Calculated properties

With PBEsol, we obtain for tetragonal Fr4HfTe4 (I-42m, no. 121) (remark: doubtful) a conduction-band effective mass of 0.37 mₑ.

With WC, we obtain for monoclinic ZnGePAs (Cc, no. 9) a conduction-band effective mass of 0.05 mₑ.

Calculations on a nanosheet of monoclinic RhTeCl (C2/m, no. 12) (2 layers) with HSEsol yield a conduction-band effective mass of 0.43 mₑ.

With PBEsol, we obtain for orthorhombic Ba2CaPbTi4O12 (Fmm2, no. 42) a conduction-band effective mass of 0.72 mₑ.

Calculations on trigonal RbScHgBr6 (P312, no. 149) with HSEsol yield a conduction-band effective mass of 0.68 mₑ.

Calculations on Mg2GeSi2O8 (C2/m) with PBEsol yield a conduction-band effective mass of 0.42 mₑ.

With HISS, we obtain for a sheet of Mo2SSe2Te (Cm) (3 layers) a conduction-band effective mass of 0.55 mₑ.

Calculations on tetragonal BiSbV2O8 (I-4, no. 82) with TM yield a conduction-band effective mass of 1.01 mₑ.